Calculated properties

VW in #65; r²SCAN+SOC; mean density of states in a window of roughly ±0.4 eV centred on E_F: 0.919 states/eV per atom
CoGe2 in #64, -0.75% biaxial strain in the (001) plane; DFT-PBEsol; mean density of states in a window of roughly ±0.4 eV centred on E_F: 0.432 states/eV per atom; strain energy per atom: 1.425 meV per atom; average in-plane stress (σ_xx + σ_yy)/2 (tensile > 0): -2.202 GPa